[r2SCAN] CsCl-type LiAg (space group Pm-3m), (110) surface, 6.7 Å film: surface formation energy = 0.7 J m-2
[LAK] tetragonal indium gallium arsenide In2GaAs3 (space group #119), (100) slab, 8.3 Å thick film (remark: doubtful: it includes the strain energy of another functional's geometry): surface formation energy = 0.6 J m-2
[MACE-MPA-0 (machine-learned potential)] tetragonal γ-lithium aluminate, (001) slab, 14.1 Å thick film: surface formation energy = 1.5 J m-2
[LDA] orthorhombic CoNiGeSi (space group #26), (010) slab, 5.7 Å thick film: surface formation energy = 2.6 J m-2
[RPBE] Pt2GeSi (space group Pmn21), (100) surface, 7.3 Å film (remark: doubtful: it includes the strain energy of another functional's geometry): surface formation energy = 1.1 J m-2
[LDA] hexagonal MgBi intermetallic (space group #187), (11-20) slab, 9.1 Å thick film (remark: doubtful: it includes the strain energy of another functional's geometry): surface formation energy = 0.4 J m-2
[vdW-DF-C09] chalcopyrite silver gallium selenide (space group #122), (110) slab, 8.4 Å thick film: surface formation energy = 0.5 J m-2
[PBE] tetragonal yttrium indium nitride YInN2 (space group #141), (001) slab, 7.0 Å thick film (remark: doubtful: it includes the strain energy of another functional's geometry): surface formation energy = 0.9 J m-2
[LDA] monoclinic scandium yttrium oxide ScYO3 (space group #12), (100) slab, 5.8 Å thick film (remark: doubtful: it includes the strain energy of another functional's geometry): surface formation energy = 1.0 J m-2
[LAK] trigonal Al2AsBi (space group #156), (11-20) slab, 8.6 Å thick film (remark: doubtful: it includes the strain energy of another functional's geometry): surface formation energy = 0.4 J m-2
[PBE] monoclinic gallium oxide, (100) slab, 6.0 Å thick film (remark: doubtful: it includes the strain energy of another functional's geometry): surface formation energy = 0.4 J m-2
[PBE] orthorhombic TiNbMo2 intermetallic (space group #44), (010) slab, 8.8 Å thick film (remark: doubtful: it includes the strain energy of another functional's geometry): surface formation energy = 2.4 J m-2
[MACE-MPA-0 (machine-learned potential)] orthorhombic TiSi (titanium monosilicide) (space group #65), (010) slab, 10.3 Å thick film: surface formation energy = 1.2 J m-2
[PBE] rhombohedral Sr2N (strontium subnitride) (space group #166), (11-20) slab, 9.6 Å thick film: surface formation energy = 0.6 J m-2
[PET-MAD-S 1.6 (machine-learned potential)] Cd2HgZn2S5 (space group R3m), (11-20) surface, 8.0 Å film: surface formation energy = 0.3 J m-2
[LDA] cubic MnZn intermetallic (space group #221), (110) slab, 4.2 Å thick film (remark: doubtful: it includes the strain energy of another functional's geometry): surface formation energy = 2.1 J m-2